DFT results

When Ag at the Zn position (site 1 of 2) in In2S5Zn2 (R3m) (1 in 8) is calculated with HSE06+D3(BJ) (remark: doubtful), the total magnetization of the cell is 0.000 Bohr magnetons and the largest local spin magnetic moment μ_spin is 0.000 Bohr magnetons.
When Hf2FeIn (P4/mmm) is calculated with MACE-MPA-0 (machine-learned potential), the bulk modulus B is 112 GPa.
We ran DFT-r2SCAN on the (101) surface of Ti3Ir2Pd (P4/mmm) (11.1 Å film) and found that its electron work function is 4.1 eV.
We ran HSEsol on the N5Sc4Ti(110) surface (I4/mmm) (4.4 Å film) and found that its electron work function is 1.8 eV.
We ran r2SCAN+D3(BJ) on Sb substituting for Se (site 8 of 8) in In5Ga3Se8 (Pm) (1 in 16) and found that its energy of substitution is 2.3 eV.
When the As2Ga4InSb3(100) surface (I-4m2) (6.4 Å film) is calculated with DFT-r2SCAN, the E_vac − E_CBM is 4.6 eV.
We ran BLYP on BaO3Sn (C2/c) (remark: doubtful: it includes the strain energy of another functional's geometry) and found that its ΔHf is -2.1 eV atom⁻¹.
We ran DFT-HSE06 on the rock-salt NpTe(110) surface (4.3 Å film) and found that its density of states within about 0.2 eV of the Fermi energy is 0.219 states/eV per atom, its spin polarisation of the electronic states near the Fermi level is 97.45 % and its largest local spin magnetic moment μ_spin is 4.084 Bohr magnetons.
We ran DFT-PBEsol on Mo at the Ta position in TaTi5 (P-62m) (1 in 6) and found that its density of states within about 0.4 eV of the Fermi energy is 1.422 states/eV per atom.
We ran DFT-HSE06 on a neutral Br vacancy (site 1 of 2) in Rb2WClBr5 (I4mm) (36-atom cell) (remark: doubtful: a missing or small moment may come from starting with too little spin, or none) and found that its density of states within about 0.4 eV of the Fermi energy is 0.509 states/eV per atom.
When a neutral F vacancy defect in ClCsF2 (Pnnm) (32-atom cell) is calculated with HISS (remark: doubtful), the calculated largest eigenvalue gap in the neighborhood of the Fermi level is 4.279 eV.
When CrMo (Cmmm) is calculated with DFT-PBEsol, the lattice parameter a is 3.006 Å, the lattice parameter b is 4.270 Å, the cell length c is 4.172 Å, the D_calc is 9.174 g cm⁻³, the mean nearest-neighbor separation is 2.571 Å and the closest atom–atom distance is 2.571 Å.
When the (100) surface of Mg2SnSiAs4 (I-4) (15.0 Å film) is calculated with HISS, the E_vac − E_CBM is 3.5 eV.
When Ti4GaC2S (P-6m2) is calculated with DFT-PBEsol, the ΔHf is -1.1 eV atom⁻¹.
We ran PET-OMat-S+D3(BJ) (machine-learned potential) on Li2SSe2Si (Cmc21) and found that its ΔHf is -1.0 eV atom⁻¹.
We ran PET-OMat-S (machine-learned potential) on CrMn2Pt (P4/mmm) and found that its bulk modulus B is 120 GPa.
When Si at the Ga position (site 4 of 5) in Ga5In3S2Se6 (Pm) (1 in 10) is calculated with r2SCAN+D3(BJ) (remark: doubtful), the total magnetization of the cell is 0.111 Bohr magnetons and the largest local spin magnetic moment μ_spin is 0.018 Bohr magnetons.
When the Cs2F6Hg(110) surface (Fm-3m) (9.6 Å film) is calculated with DFT-HSE06, the electron work function is 7.8 eV.
When a thin film exposing the (010) face of AgAu5Sc6 (about 7 Å thick ({110} on the underlying cubic axes), with Li for the outermost Au) is calculated with OFR2, the density of states within about 0.2 eV of the Fermi energy is 1.432 states/eV per atom.
When a neutral C interstitial in Rh2PdSi2 (P4/mbm) (30-atom cell) is calculated with DFT-r2SCAN, the density of states within about 0.4 eV of the Fermi energy is 0.305 states/eV per atom.
We ran r2SCAN+rVV10 on AsPSnZn (I212121) and found that its ΔHf is -0.3 eV atom⁻¹.
We ran HSE12 on a thin film exposing the (001) face of Cu5Pt6Sb (about 12 Å thick (on the ordered crystal's own axes), with Ag for the outermost Cu) and found that its electron work function is 4.8 eV.
We ran r2SCAN+SOC on the Ga2In2La3(010) surface (C2/m) (10.4 Å film) and found that its electron work function is 3.0 eV.
When the AuHfIn(11-20) surface (P-6m2) (4.7 Å film) is calculated with DFT-r2SCAN (remark: doubtful), the density of states within about 0.2 eV of the Fermi energy is 0.928 states/eV per atom.
We ran DFT-PBEsol on Au2Si (Fm-3m) and found that its density of states within about 0.4 eV of the Fermi energy is 0.373 states/eV per atom.
When Y at the Nb position in B-Nb2O5 (1 in 8) is calculated with DFT-r2SCAN, the lattice parameter a is 12.93 Å, the lattice parameter b is 4.947 Å, the cell length c is 5.711 Å, the average nearest-neighbor distance at the 6-coordinate dopant site is 2.237 Å and the change in average atomic volume is 3.976 %.
We ran HISS+SOC on a thin film exposing the (10-10) face of BiInO2 (about 9 Å thick (on the ordered crystal's own axes), with As for the outermost Bi) and found that its density of states within about 0.2 eV of the Fermi energy is 0.127 states/eV per atom.
We ran SevenNet-0 (machine-learned potential) on AuIn4Rh (P4/mmm) and found that its G_Hill is 15.49 GPa, its VRH-averaged elastic modulus E is 43.30 GPa, its c11 is 95.06 GPa, its c12 is 60.70 GPa, its c13 is 59.10 GPa and its c33 is 85.21 GPa.
When the (001) surface of FeCo5Ga6 (Immm) (18.1 Å film) is calculated with DFT-HSE06, the electron work function is 4.7 eV.
We ran DFT-PBEsol on CdHg5S2Se2Te2 (C2) (remark: doubtful: it relaxed to a cell whose proportions differ from the given one's by over 8%) and found that its ΔHf is -0.2 eV atom⁻¹.
We ran OFR2 on Ba2As (I4/mmm) and found that its density of states within about 0.4 eV of the Fermi energy is 0.572 states/eV per atom.
When Pt2NiCu3 (C2/m) is calculated with DFT-PBEsol, the bulk modulus B is 220 GPa.